Simulation summary

Calculations on C on the Mg site (C(Mg)) in ordered Mg0.5Zn0.5Se (space group P-4m2) (ordered compound, μ_i set to the pure elements) with HSE06 (remark: not checked against measurements) yield a formation energy with Fermi level in mid gap of 7.73 eV, a most stable charge with Fermi level in mid gap of 1 e, a formation energy with Fermi level at valence band top (charge +2) of 5.09 eV, a formation energy with Fermi level at valence band top (charge +1) of 6.26 eV, a formation energy with Fermi level at valence band top (charge 0) of 7.97 eV and a formation energy with Fermi level at valence band top (charge -1) of 9.80 eV.